## GeSi3O8 (space group P2/m), (010) plane strained biaxially by +2%
DFT-PBEsol results
cell length a: 4.333 Å
unit cell dimension b: 2.702 Å
length of lattice vector c: 8.691 Å
mass density: 4.649 g/cc
average distance from each atom to its closest neighbor: 1.792 Å
minimum first-shell coordination distance d_min of Ge: 1.840 Å